HSE06 run on tetragonal WFe₂AuN (P4/mmm) (remark: not the ground state) finished: electronic DOS in a window of about ±0.2 eV centered on the Fermi energy = 0.242 states/eV per atom, near-EF spin polarization = -37.24 %, largest local magnetic moment (spin contribution) = 2.916 Bohr magnetons
r2SCAN+D3(BJ) run on monoclinic Pd₂SiS₆ (C2/m) finished: atomic volume = 18.8 A^3/atom
r2SCAN run on trigonal ordered In₀.₅Ga₀.₅P₀.₅Sb₀.₅ (P3m1) finished: elastic Debye temperature θD = 283.8 K
PBEsol run on orthorhombic Zr₃Pt₂NiSi₃ (Imm2), lattice parameters set to Ti₃Pt₂NiSi₃ values finished: CBM effective mass = 0.90 mₑ
r2SCAN+D3(BJ) run on trigonal ordered SbP₁.₅As₀.₅Ga (P3m1) finished: electronic DOS in a window of about ±0.2 eV centered on the Fermi energy = 0.358 states/eV per atom
HSE06 run on tetragonal Ga₂Se₂Te (I4₁md), +0.75% isotropic strain within the (001) plane finished: out-of-plane strain normal to (001) = -0.410 %
HSE06 run on trigonal Ti₃CoPt₂Si₃ (P3m1), +2% isotropic strain within the (0001) plane finished: electronic DOS in a window of about ±0.2 eV centered on the Fermi energy = 0.330 states/eV per atom
r2SCAN run on orthorhombic FeGaSi₂ (Cmcm) finished: electronic DOS in a window of about ±0.2 eV centered on the Fermi energy = 0.366 states/eV per atom
SevenNet-0 (machine-learned potential) run on Sc3Co4Cu (R-3m) finished: K0 = 169 GPa
WC run on orthorhombic PdAu₅Cu₄ (Cmmm) finished: atomic volume = 14.6 A^3/atom
v2-sregTM run on Sr2LuInTe4 (P2/m), at 3 GPa finished: reflectance at 589 nm = 31.56 %, RI at 589 nm = 3.351, extinction coefficient at 589 nm = 0.809, RI at 193 nm = 1.230, extinction coefficient at 193 nm = 2.158
r2SCAN run on tetragonal Hf₄MnGa (P4/mcc) finished: ρ = 12.05 g cm⁻³, average nearest-neighbor distance = 2.668 angstrom, lattice constant a = 6.456 angstrom, c lattice constant = 5.545 angstrom, average distance from the Mn site to its 10 nearest neighbors = 2.672 angstrom
r2SCAN run on monoclinic BaPbTi₂O₆ (Cm) finished: average distance from the Pb site to its 12 nearest neighbors = 2.834 angstrom
HSE06 run on tetragonal LiAlSnSe₄ (I4̄) finished: ρ = 4.138 g cm⁻³, average nearest-neighbor distance = 2.443 angstrom, lattice constant a = 5.926 angstrom, c lattice constant = 10.71 angstrom, average distance from the Li site to its 4 nearest neighbors = 2.582 angstrom
MACE-MPA-0 (machine-learned potential) run on Ba4Zn2Al (R-3m) finished: frequency of the lowest Γ-point optical mode (negative values denote imaginary frequencies) = 44.88 1/cm
HSE06 run on tetragonal Fe₂PtNiN (P4/mmm), at 10 GPa (remark: doubtful: the cells may be in different spin or electronic states, so their differences needn't come from the stated change) finished: K0 = 228 GPa
optB86b-vdW run on orthorhombic MnW₅ (Cmmm), spin-polarized, FM finished: net magnetic moment μ = 0.20 Bohr magnetons per atom
PBEsol run on tetragonal Ni₉AlSn₂ (I4/mmm), I4/mmm chemical order, 67% hetero-pairs finished: enthalpy of formation = -0.29 eV/atom
PBEsol run on CaBi2GeO6 (R3) finished: median of the optical transition energies = 5.854 eV
WC run on rhombohedral Lu₃Fe₂Co₆Ni (R3̄m) finished: electronic DOS in a window of about ±0.4 eV centered on the Fermi energy = 1.217 states/eV per atom, near-EF spin polarization = -51.99 %, largest local magnetic moment (spin contribution) = 2.499 Bohr magnetons
r2SCAN run on wurtzite MgTe finished: orientationally averaged effective hole mass (harmonic average) = 0.507 mₑ, G_Hill = 13.47 GPa, E_VRH = 36.12 GPa, C11 = 57.08 GPa, C12 = 30.95 GPa
r2SCAN run on tetragonal Nb₃MoRu₂ (P4/mmm), (001) biaxial strain, ε∥ = +2%, ε⊥ = 0 finished: electronic DOS in a window of about ±0.2 eV centered on the Fermi energy = 0.765 states/eV per atom, strain energy = 20.34 meV/atom, average in-plane stress (σxx + σyy)/2 (tensile > 0) = 10.20 GPa
SCAN+rVV10 run on orthorhombic Au₇Pd₂In₂ (Immm) finished: electronic DOS in a window of about ±0.4 eV centered on the Fermi energy = 0.307 states/eV per atom
PBEsol run on Ta7Ir (Pm-3) finished: frequency of the lowest Γ-point optical mode (negative values denote imaginary frequencies) = 101.5 1/cm